Compound  System  Theory  Remark  S 2p core-electron binding energy shift (ΔCEBE) relative to the pristine lattice [eV]
zinc-blende ZnS  pair made of a Na-on-Zn substitution and a Na-on-Zn substitution (Na_Zn–Na_Zn), charge 0, atom: S with 1 S at 2.10 Å, 2 Zn at 2.40 Å and 1 Na at 2.61 Å, 2.1 Å from the defect  HSE06 ΔSCF on r²SCAN geometries  such values missed their lab check, which had only other elements  1.15